DFT (PBEsol) gives MgCdZn2Se4 (Pmm2) a volume of 24.6 Å³/atom. r2SCAN meta-GGA predicts that tetragonal Ga$_{2}$Te$_{5}$ (I4/m) (+2.4% biaxial strain in the (001) plane) has a volume of 34.1 Å³/atom. GFN1-xTB (tight binding) predicts that trigonal W$_{3}$MoS$_{5}$Se$_{3}$ (P3m1) (remark: doubtful: it relaxed to a cell whose proportions differ from the given one's by over 8%) has a volume of 17.8 Å³/atom. optB86b-vdW predicts that trigonal TiSnPtSe$_{6}$ (P312) (at 1.5 GPa) has a volume of 22.7 Å³/atom.